Computed values

Formula  Space group  Method  Calculated band gap [eV]
monoclinic LaLu8Y7O16(O2)8  Cm, No. 8  HSE06  5.75